First-principles data

formula & system & theory & remark & transition level above valence band of amorphous InGaZnO4 (+5/+4) [eV] \\
\hline
near-interfacial V_O defect with one S atom added, a-SiO2 on a-InGaZnO4 & 3.3 Å into the amorphous InGaZnO4 from interface 1 & HSE06 & one site in one model; a metastable level; the glass itself may hold the carrier; the passivant doesn't stay bonded at the defect; includes a wider rearrangement of the stack; an unsure charge correction; this method missed its lab check & 1.92 \\